Formula, Space group, Case, experiment, Functional, Result
tetragonal BaAgSn3, I4mm, -, -, r²SCAN, enthalpy of formation -0.44 eV per atom
cubic BaIrSi, P213, -, -, GGA-PBE, V/N 24.7 Å^3/atom
chalcopyrite silver aluminium diselenide, -, -, -, r2SCAN+rVV10, net spin moment 0.00 μ_B/atom
orthorhombic BeB2C2, Pmmn, compare: mixture, -, GGA-PBE, PBE-optimized volume 7.83 Å^3/atom; formation energy ΔEf at the Perdew–Burke–Ernzerhof level -0.097 eV per atom
orthorhombic RbNiO2, Pna21, -, -, r2SCAN+U, theoretical bandgap 1.71 eV
CoSiTe3, R-3, -, -, r2SCAN+rVV10, V/N 25.4 Å^3/atom
orthorhombic CeYSc2O6, Pmc21, -, -, r2SCAN+U, mass density 5.43 g/cm3; energy above the lowest-energy combination of other phases 14 meV per atom
orthorhombic RbMnCl3 (rubidium trichloromanganate), Pnma, -, "RbMnCl3 (phase not stated): ordered moment 4.2 μB (for Mn, 4.2 K, from (102) magnetic line, neutron diffraction)", r2SCAN+U+rVV10, largest atom-resolved magnetic moment 4.46 μB; magnetic polarization J 0.00 T; energy by which FM order is favored over the best competing order -41 meV per magnetic atom
Rb2VF4, I4/mmm, -, -, r2SCAN+U, mass density 4.10 g/cm3; energy above the lowest-energy combination of other phases -7 meV per atom
trigonal TiVCS, P-3m1, -, -, r²SCAN, enthalpy of formation -1.13 eV per atom
orthorhombic MnRuO3, Pnma, -, -, r2SCAN+U, net spin moment 0.60 μ_B/atom
tetragonal Na2LiBe2F7, P-421m, -, -, HSE, enthalpy of formation -3.21 eV per atom
tetragonal Tl2AgAsSe4, I-42m, -, -, HSE, theoretical bandgap 0.97 eV
RbCa(NH2)3, C2/c, -, -, AFQMC on cohesion (against r2SCAN), change in cohesive energy on going from DFT to auxiliary-field QMC 0.00 eV per atom
trigonal Na2PtI6, P-31m, -, -, r2SCAN+rVV10, net spin moment 0.00 μ_B/atom
hexagonal LuZn3, P63/mmc, -, -, r²SCAN, mass density 8.92 g/cm3; E_coh per atom 2.50 eV per atom; N(EF) 0.39 per eV per atom
tetragonal Mg2BeAs2, P-4m2, -, -, r²SCAN, theoretical bandgap 0.83 eV
monoclinic LiB6S3, C2/m, -, -, GGA-PBE, mass density 2.40 g/cm3; energy above the lowest-energy combination of other phases 18 meV per atom; E_coh per atom 5.22 eV per atom
K2CrCl4, P21/c, -, -, r2SCAN+rVV10, mass density 2.42 g/cm3; energy above the lowest-energy combination of other phases 3 meV per atom; E_coh per atom 3.50 eV per atom
tetragonal Nd3Ru4Os2P6, I-4m2, -, -, r²SCAN, bulk modulus K 104 GPa
tetragonal Rb2VBr4, I4/mmm, -, -, HSE, spin-alignment-induced bandgap narrowing in HSE06 0.58 eV; FM-state bandgap (HSE06) 3.20 eV
BaSrSn, Pnma, -, -, GGA-PBE, V/N 41.9 Å^3/atom
tetragonal BaOs4B4, P42/n, -, -, GGA-PBE, bulk modulus K 228 GPa
L10 iron palladium, P4/mmm, -, -, r²SCAN, magnetization μ_0M (r2SCAN) 1.49 T
tetragonal TaNbS, P4/nmm, -, -, r²SCAN, enthalpy of formation -0.77 eV per atom
NaAuSe2, P4/mbm, -, -, HSEsol, enthalpy of formation -0.52 eV per atom
orthorhombic KAg(CO3)F, Pmc21, -, -, GGA-PBEsol, net spin moment 0.00 μ_B/atom
rhombohedral CsCrO2, R-3m, -, -, r2SCAN+U, mass density 6.18 g/cm3; energy above the lowest-energy combination of other phases 190 meV per atom
monoclinic NaAlMoO5, C2/c, -, -, GGA-PBE, enthalpy of formation -2.24 eV per atom
B2 MgTl, Pm-3m, -, -, r²SCAN, bulk modulus K 41 GPa
YCoTe, F-43m, -, -, HSE, theoretical bandgap 1.30 eV
tetragonal Li8SnSi, P4/m, -, -, GGA-PBEsol, bulk modulus K 27 GPa